First-principles data

Compound	System	Method	Remark	Lowest-energy charge state over the entire InAs bandgap [e]
an In dangling bond (backed by two As and one O) near the interface of HfO2 on In-terminated InAs(001)	0.2 Å into the InAs from interface 1, the upper cation-terminated (001) face of InAs against HfO2	TASK	one site in one model; shallow levels aren't counted	1